First-principles data

[HSE06 hybrid DFT] KCN5O2 in Cc, -1% biaxial strain in the (001) plane (remark: doubtful): directionally averaged hole effective mass (harmonic mean) = 2.941 m_0
[DFT (PBEsol)] KYbBr3 in Pm-3m, +1.5% biaxial strain in the (111) plane, other dimensions held (remark: doubtful): directionally averaged hole effective mass (harmonic mean) = 1.335 m_0